Calculated properties

Formula & Symmetry & Method & Volume per atom [Å³ per atom] \\
\hline
InNi$_2$Mg & I4/mmm & DFT (PBEsol) & 14.2 \\